Relaxed structures from a DFT study of these cases:
- an N vacancy with added OH near the interface of Si3N4 on the polar faces of GaN
- an N vacancy near the interface of Si3N4 on the polar faces of GaN

They can include metastable forms and reference structures, such as a clean host or a free molecule. Learned potentials proposed many of the starting structures, and made any amorphous part.

A periodic cell (Ga75H22N145OSi50, charge +2), relaxed in HSE06:
293
Lattice="11.4786 0 0 -0.4415 11.4701 0 -0.2932 -0.2245 23.9293" pbc="T T T"
H 7.227 10.293 0.029
N 10.159 1.232 0.445
N 0.029 6.631 0.54
N 9.182 4.406 0.686
N 6.992 1.967 0.825
N 3.841 2.716 0.838
N 0.762 3.567 0.836
N 6.129 4.982 0.763
N 2.165 8.858 0.839
N 10.535 9.636 0.79
N 4.303 11.091 0.778
N 1.685 0.433 0.861
N 3.056 5.777 0.894
N 8.302 7.357 0.934
N 5.264 8.079 0.907
N 7.412 10.4 1.014
Ga 8.738 2.501 1.249
Ga 10.131 7.841 1.347
Ga 9.226 10.971 1.312
Ga 0.401 1.681 1.353
Ga 5.689 3.176 1.409
Ga 10.95 4.875 1.412
Ga 4.753 6.263 1.419
Ga 1.779 7.031 1.364
Ga 0.837 10.183 1.387
Ga 6.528 0.271 1.45
Ga 3.375 0.903 1.45
Ga 2.582 4.082 1.464
Ga 7.843 5.561 1.458
Ga 3.915 9.339 1.493
Ga 6.997 8.613 1.569
N 0.349 1.741 3.334
N 8.793 2.507 3.276
N 10.962 4.833 3.338
N 10.098 7.846 3.316
N 9.213 10.936 3.299
N 6.529 0.195 3.409
N 3.473 0.949 3.406
N 5.65 3.266 3.375
N 2.567 4 3.412
N 7.871 5.55 3.386
N 4.814 6.317 3.397
N 1.687 7.09 3.357
N 3.907 9.364 3.418
N 0.808 10.123 3.365
N 6.998 8.611 3.478
Ga 7.006 1.998 3.947
Ga 1.678 0.452 3.97
Ga 10.087 1.235 3.978
Ga 3.9 2.734 4.022
Ga 0.798 3.507 3.981
Ga 9.207 4.269 3.976
Ga 6.1 5.03 4.022
Ga 3.02 5.806 3.97
Ga -0.058 6.603 4.005
Ga 8.347 7.333 4.016
Ga 2.116 8.864 4.011
Ga 10.524 9.646 3.967
Ga 7.451 10.427 4.003
Ga 4.339 11.158 4.049
Ga 5.224 8.083 4.06
N 10.087 1.218 5.95
N 6.995 1.989 5.933
N 0.803 3.505 5.943
N 9.207 4.275 5.943
N 10.52 9.644 5.938
N 1.682 0.457 5.955
N 3.902 2.742 5.983
N 6.113 5.035 5.979
N 3.016 5.805 5.952
N -0.076 6.585 5.96
N 8.334 7.342 5.974
N 5.219 8.093 6.009
N 2.122 8.877 5.967
N 7.445 10.411 5.968
N 4.335 11.159 6
Ga 6.549 0.21 6.582
Ga 3.437 0.964 6.605
Ga 0.373 1.728 6.602
Ga 8.756 2.482 6.558
Ga 5.669 3.247 6.592
Ga 2.569 4.017 6.573
Ga 10.983 4.787 6.561
Ga 7.879 5.552 6.562
Ga 4.775 6.294 6.596
Ga 1.702 7.089 6.568
Ga 10.097 7.879 6.589
Ga 6.996 8.626 6.57
Ga 3.882 9.375 6.596
Ga 0.801 10.154 6.6
Ga 9.21 10.91 6.594
N 8.751 2.481 8.52
N 2.566 4.009 8.542
N 11.002 4.788 8.521
N 7.888 5.565 8.539
N 1.696 7.095 8.521
N 6.989 8.621 8.546
N 3.876 9.361 8.548
N 6.537 0.196 8.559
N 3.437 0.967 8.572
N 0.379 1.722 8.588
N 5.665 3.255 8.57
N 4.777 6.279 8.573
N 10.092 7.902 8.565
N 0.803 10.149 8.585
N 9.205 10.904 8.566
Ga 9.228 4.271 9.049
Ga 2.97 5.79 9.143
Ga -0.067 6.595 9.112
Ga 8.33 7.353 9.088
Ga 5.209 8.088 9.101
Ga 10.081 1.219 9.174
Ga 6.987 1.978 9.167
Ga 3.884 2.749 9.194
Ga 0.828 3.501 9.215
Ga 6.142 5.029 9.173
Ga 2.115 8.863 9.197
Ga 7.437 10.41 9.164
Ga 4.308 11.146 9.158
Ga 1.697 0.441 9.265
Ga 10.537 9.685 9.268
N 9.284 4.257 10.986
N -0.116 6.635 11.044
O 8.35 7.49 11.017
N 10.049 1.235 11.123
N 6.977 1.968 11.149
N 2.875 5.788 11.111
N 5.22 8.042 11.062
N 4.27 11.094 11.107
N 3.859 2.747 11.162
N 0.816 3.511 11.226
N 6.041 5.002 11.161
H 8.603 4.972 11.214
N 2.124 8.833 11.168
N 7.421 10.409 11.156
N 1.702 0.42 11.258
N 10.538 9.743 11.318
Ga 4.593 6.286 11.589
Ga 6.46 0.166 11.714
Ga 8.756 2.527 11.695
Ga 10.994 4.861 11.651
Ga 10.105 7.915 11.734
Ga 6.955 8.644 11.65
Ga 3.9 9.299 11.723
Ga 0.337 1.7 11.842
Ga 5.615 3.167 11.757
Ga 1.607 7.078 11.805
Ga 3.467 0.951 11.853
Ga 2.57 4.026 11.917
Ga 9.127 11.006 11.869
Ga 0.918 10.111 12.009
Ga 6.885 5.813 12.618
H 3.772 1.113 13.438
H 0.19 1.513 13.384
N 6.112 -0.009 13.549
N 8.943 2.939 13.536
N 5.122 6.033 13.539
N 6.983 8.054 13.476
N 10.827 5.178 13.585
N 10.015 7.804 13.616
N 1.399 7.121 13.732
N 4.05 8.637 13.728
N 2.942 4.308 13.791
N 8.182 5.764 13.833
N 9.031 -0.008 13.944
N 5.572 3.11 13.856
H 0.024 4.519 14.01
N 1.573 9.805 13.953
H 6.547 3.319 14.098
Si 9.241 4.511 14.115
H 4.26 9.568 14.12
Si 8.47 7.436 14.218
Si 5.459 7.608 14.212
Si -0.203 6.819 14.279
Si 4.536 4.572 14.369
H 0.481 2.623 14.484
Si 2.365 8.33 14.492
H 9.331 10.973 14.498
Si 5.581 1.306 14.584
Si 6.966 11.207 14.634
Si 8.85 1.716 14.725
N 0.57 3.385 15.157
N 7.256 1.387 15.272
Si 2.179 3.916 15.28
Si 0.909 10.587 15.256
N 1.53 0.795 15.496
N 10.688 10.624 15.68
N 3.385 2.743 15.819
N 9.248 4.265 15.772
N 4.653 0.454 15.898
N 10.125 1.814 15.899
N 5.706 7.648 15.893
N 8.49 7.929 15.87
N 6.579 10.164 15.899
N -0.398 6.779 16.013
N 4.705 4.835 16.071
Si 10.656 3.423 16.211
N 2.815 8.03 16.161
Si -0.086 0.778 16.285
Si 3.021 1.182 16.273
H 9.068 5.06 16.37
N 1.95 5.261 16.395
Si 7.04 8.605 16.465
Si 9.821 7.595 16.924
Si 4.382 7.923 16.906
N 1.306 10.018 16.889
Si 5.271 10.864 16.924
Si 4.539 3.338 16.983
H 6.428 2.056 17.068
Si 3.443 5.396 17.206
Si 0.495 5.744 17.169
Si -0.343 10.189 17.31
N 4.252 9.567 17.513
N -0.377 4.204 17.631
Si 2.518 9.157 17.612
N 5.688 2.349 17.708
H 6.826 6.045 17.839
N 2.584 1.371 17.909
N -0.127 0.307 18.002
N 10.322 8.912 17.953
N 9.408 6.427 18.087
N 4.079 6.694 18.095
N 6.838 0.115 18.164
N 3.499 4.001 18.187
N 7.08 8.772 18.16
H 2.049 0.626 18.328
N 0.609 6.751 18.584
H 8.713 2.155 18.778
Si 7.938 5.988 18.805
Si 2.685 2.728 18.942
Si 7.367 10.368 18.889
N 9.67 2.209 19.105
Si 10.075 3.888 19.067
Si 5.886 1.279 19.156
N 8.371 4.426 19.346
N 2.114 8.845 19.333
Si 10.377 0.683 19.423
Si 10.576 6.514 19.384
N 8.982 10.676 19.491
Si 6.507 8.123 19.733
Si 10.112 9.3 19.654
Si 4.288 6.273 19.831
N 4.981 -0.082 19.947
Si 1.609 7.264 19.942
N 1.328 3.032 19.977
N 3.862 2.271 20.081
N 10.947 4.98 20.08
N 5.434 4.897 20.169
N 7.504 6.857 20.248
N 2.574 5.86 20.262
N 9.896 7.773 20.319
N 4.898 7.923 20.267
N 6.646 9.753 20.321
N 6.417 2.476 20.358
Si 7.122 4.044 20.443
N 2.146 0.323 20.492
Si 1.142 4.658 20.622
N -0.02 9.891 20.594
Si 1.724 10.066 20.579
Si 3.781 0.721 20.798
Si 4.911 3.356 20.756
Si 4.785 9.737 20.807
N 10.999 0.934 21.136
Si 1.139 1.598 21.058
H -0.375 10.704 21.112
N 0.699 7.357 21.543
Si 8.696 7.368 21.477
H 0.158 8.22 21.498
N 3.143 9.889 21.667
Si 7.267 10.092 21.923
N 8.375 0.278 22.148
N 7.365 4.301 22.177
N 0.782 4.828 22.326
N 8.202 8.739 22.323
N 4.518 3.627 22.407
N 9.548 6.022 22.36
N 5.533 10.146 22.402
H 7.57 0.825 22.47
N 4.078 0.938 22.47
Si 9.81 1.256 22.508
N 1.68 2.298 22.54
N 10.125 3.031 22.523
H 5.487 6.114 22.561
Si -0.165 6.23 22.645
Si 8.971 4.393 22.841
Si 5.785 4.718 22.941
Si 3.43 2.402 23.047
Si 0.382 3.35 23.043
Si 4.056 10.828 22.959
H 1.93 8.635 23.748
H 10.172 9.394 23.7
H 5.013 7.906 23.819
H 7.953 7.291 23.855

A periodic cell (Ga75H22N145OSi50, charge +2), relaxed in HSE06:
293
Lattice="11.4786 0 0 -0.4415 11.4701 0 -0.2932 -0.2245 23.9293" pbc="T T T"
H 7.219 10.313 0.032
N 10.149 1.24 0.45
N 0.018 6.639 0.542
N 9.173 4.413 0.689
N 6.978 1.975 0.832
N 3.828 2.722 0.845
N 0.75 3.574 0.841
N 6.116 4.99 0.765
N 2.155 8.87 0.84
N 10.526 9.651 0.79
N 4.294 11.096 0.785
N 1.674 0.444 0.882
N 3.044 5.782 0.899
N 8.288 7.371 0.923
N 5.252 8.087 0.908
N 7.403 10.412 1.019
Ga 8.728 2.505 1.238
Ga 10.116 7.854 1.33
Ga 9.216 10.984 1.314
Ga 0.388 1.692 1.36
Ga 5.676 3.185 1.408
Ga 10.94 4.887 1.409
Ga 7.829 5.576 1.441
Ga 4.742 6.27 1.414
Ga 1.771 7.042 1.354
Ga 0.827 10.191 1.393
Ga 6.515 0.279 1.451
Ga 3.369 0.91 1.455
Ga 2.569 4.087 1.465
Ga 3.905 9.347 1.496
Ga 6.985 8.625 1.565
N 8.781 2.508 3.268
N 10.947 4.849 3.344
N 1.683 7.105 3.35
N 10.081 7.868 3.303
N 9.203 10.952 3.306
N 6.518 0.202 3.413
N 3.463 0.957 3.417
N 0.34 1.755 3.35
N 5.636 3.271 3.381
N 2.551 4.007 3.42
N 7.85 5.568 3.37
N 4.797 6.328 3.397
N 3.897 9.374 3.422
N 0.799 10.133 3.376
N 6.986 8.623 3.476
Ga 6.997 2.003 3.942
Ga 9.173 4.276 3.937
Ga 1.669 0.463 3.976
Ga 10.077 1.249 3.986
Ga 3.885 2.742 4.027
Ga 0.784 3.522 3.986
Ga 6.083 5.041 4.012
Ga 3.006 5.814 3.968
Ga -0.067 6.638 3.973
Ga 8.335 7.346 4.006
Ga 2.111 8.874 4.015
Ga 10.512 9.663 3.966
Ga 7.442 10.438 4.004
Ga 5.213 8.092 4.056
Ga 4.331 11.166 4.056
N 6.992 1.991 5.932
N 9.153 4.282 5.899
N -0.085 6.639 5.926
N 10.511 9.668 5.94
N 1.671 0.474 5.973
N 10.084 1.239 5.968
N 3.878 2.75 5.996
N 0.764 3.544 5.975
N 6.089 5.041 5.968
N 2.996 5.803 5.958
N 8.325 7.353 5.97
N 5.211 8.099 6.004
N 2.118 8.884 5.975
N 7.441 10.421 5.971
N 4.33 11.165 6.01
Ga 10.898 4.858 6.423
Ga 7.848 5.563 6.546
Ga 6.546 0.215 6.591
Ga 3.434 0.966 6.618
Ga 0.367 1.75 6.613
Ga 8.745 2.497 6.566
Ga 5.66 3.247 6.573
Ga 2.547 4.025 6.589
Ga 4.758 6.303 6.592
Ga 1.698 7.095 6.574
Ga 10.082 7.909 6.582
Ga 6.983 8.637 6.567
Ga 3.881 9.378 6.607
Ga 0.796 10.159 6.601
Ga 9.201 10.928 6.605
H 0.203 4.405 8.409
N 10.843 4.97 8.408
N 8.768 2.497 8.536
N 5.687 3.237 8.538
N 7.864 5.572 8.516
N 1.709 7.075 8.532
N 6.984 8.626 8.544
N 6.546 0.194 8.567
N 3.446 0.955 8.591
N 0.4 1.69 8.623
N 2.572 3.992 8.59
N 4.765 6.278 8.553
N 10.074 7.939 8.57
N 3.886 9.352 8.556
N 0.805 10.113 8.588
N 9.205 10.924 8.578
Ga 8.316 7.358 9.046
Ga 9.163 4.284 9.119
Ga -0.063 6.687 9.133
Ga 5.214 8.072 9.135
Ga 10.079 1.225 9.214
Ga 7.002 1.971 9.186
Ga 3.966 2.721 9.218
Ga 6.107 5.018 9.153
Ga 2.999 5.794 9.217
Ga 2.138 8.844 9.219
Ga 7.439 10.405 9.187
Ga 4.327 11.128 9.182
Ga 1.732 0.356 9.29
Ga 10.528 9.706 9.289
Ga 1.161 3.156 9.514
N 9.213 4.342 11.039
N -0.068 6.619 11.048
O 8.34 7.364 11.033
N 6.144 4.978 11.108
N 5.25 8.025 11.076
N 4.285 11.076 11.121
N 10.065 1.23 11.153
N 7.001 1.957 11.156
N 3.901 2.746 11.177
N 3 5.783 11.161
N 2.145 8.815 11.178
N 7.438 10.375 11.165
N 1.715 0.404 11.268
N 0.852 3.474 11.35
N 10.543 9.737 11.324
Ga 6.475 0.157 11.733
Ga 8.778 2.551 11.708
Ga 10.969 4.853 11.665
Ga 7.854 5.543 11.748
Ga 4.795 6.238 11.727
Ga 6.941 8.624 11.734
Ga 5.672 3.197 11.801
Ga 1.684 7.041 11.832
Ga 10.172 7.912 11.769
Ga 3.927 9.27 11.762
Ga 3.493 0.941 11.88
Ga 0.335 1.628 11.937
Ga 9.118 10.996 11.912
Ga 2.651 4.048 11.997
Ga 0.948 10.086 12.041
H 3.691 1.093 13.451
H 0.191 1.403 13.463
N 8.964 2.946 13.547
N 6.123 0.02 13.564
N 10.818 5.183 13.585
N 8.114 5.762 13.612
N 5.038 6.076 13.61
N 9.996 7.792 13.625
N 6.992 8.238 13.573
N 1.399 7.126 13.739
N 4.064 8.663 13.739
N 2.971 4.285 13.836
N 9.042 -0.013 13.944
N 5.59 3.12 13.883
H 0.002 4.517 14.021
N 1.568 9.803 13.963
H 6.561 3.37 14.101
Si 9.181 4.559 14.089
H 4.272 9.592 14.136
Si 8.406 7.402 14.165
Si 5.495 7.588 14.208
Si -0.208 6.817 14.284
Si 4.573 4.636 14.396
H 0.483 2.63 14.501
Si 2.387 8.328 14.497
H 9.341 10.972 14.508
Si 5.634 1.336 14.622
Si 6.976 11.183 14.641
Si 8.863 1.716 14.726
N 0.569 3.402 15.159
N 7.288 1.375 15.3
Si 2.19 3.907 15.305
Si 0.907 10.593 15.265
N 1.539 0.799 15.515
N 9.221 4.32 15.747
N 10.683 10.644 15.678
N 4.676 0.465 15.912
N 10.128 1.835 15.906
N 3.385 2.738 15.858
N 5.701 7.645 15.906
N 8.47 7.845 15.855
N 6.598 10.166 15.928
N -0.39 6.775 16.017
N 4.718 4.828 16.114
Si 10.632 3.456 16.187
N 2.814 8.033 16.171
Si -0.082 0.796 16.299
Si 3.035 1.176 16.294
H 9.048 5.095 16.373
N 1.957 5.256 16.416
Si 7.043 8.582 16.455
Si 9.807 7.572 16.911
Si 4.384 7.923 16.91
N 1.292 10.011 16.893
Si 5.282 10.86 16.935
Si 4.542 3.336 17.009
H 6.434 2.058 17.097
Si 3.45 5.391 17.226
Si 0.498 5.745 17.173
Si -0.36 10.187 17.304
N 4.249 9.572 17.52
N 11.078 4.211 17.623
Si 2.516 9.158 17.611
N 5.692 2.348 17.736
H 6.815 6.041 17.848
N 2.592 1.354 17.932
N 10.298 8.907 17.936
N -0.135 0.304 18.007
N 9.402 6.419 18.093
N 4.07 6.7 18.111
N 6.843 0.113 18.182
N 3.499 3.998 18.215
N 7.085 8.763 18.16
H 2.058 0.609 18.35
N 0.603 6.751 18.591
H 8.723 2.145 18.738
Si 7.931 5.984 18.808
Si 7.369 10.358 18.89
Si 2.679 2.722 18.954
N 9.662 2.205 19.115
Si 10.067 3.886 19.065
Si 5.896 1.27 19.172
N 2.114 8.844 19.337
Si 10.37 0.679 19.426
N 8.362 4.421 19.352
Si 10.569 6.51 19.385
N 8.98 10.67 19.497
Si 10.107 9.293 19.642
Si 6.503 8.119 19.73
Si 4.28 6.274 19.839
Si 1.605 7.264 19.945
N 4.98 -0.08 19.964
N 1.312 3.027 19.98
N 3.837 2.276 20.115
N 10.94 4.976 20.082
N 5.428 4.897 20.185
N 2.566 5.86 20.273
N 7.498 6.853 20.254
N 9.892 7.771 20.319
N 4.896 7.922 20.279
N 6.642 9.748 20.325
N 6.407 2.473 20.378
Si 7.112 4.043 20.448
N 2.14 0.318 20.508
Si 1.134 4.656 20.622
N -0.025 9.887 20.584
Si 1.719 10.062 20.58
Si 3.775 0.721 20.81
Si 4.901 3.355 20.767
Si 4.783 9.733 20.812
N 10.992 0.932 21.144
Si 1.132 1.597 21.062
H -0.384 10.697 21.103
N 0.693 7.361 21.549
Si 8.69 7.369 21.475
H 0.148 8.221 21.499
N 3.139 9.886 21.675
Si 7.263 10.087 21.924
N 8.37 0.275 22.152
N 7.356 4.305 22.184
N 0.774 4.83 22.33
N 8.199 8.736 22.331
H 7.559 0.828 22.447
N 4.51 3.63 22.419
N 9.543 6.024 22.363
N 5.53 10.144 22.411
N 4.07 0.937 22.484
Si 9.803 1.257 22.503
N 1.669 2.298 22.549
N 10.115 3.032 22.529
H 5.474 6.122 22.567
Si -0.172 6.233 22.641
Si 8.964 4.397 22.84
Si 5.775 4.724 22.939
Si 0.372 3.352 23.045
Si 4.051 10.827 22.961
Si 3.42 2.404 23.05
H 1.92 8.654 23.749
H 10.167 9.417 23.7
H 7.937 7.319 23.845
H 5.001 7.918 23.82
